DFT results

monoclinic HfO2 (P21/c), interstitial O, charge +2, C1 symmetry / DFT (r2SCAN) / mean distance from O to 2 O neighbours (for the defect's O): 1.482 Å / net spin moment: 0 μB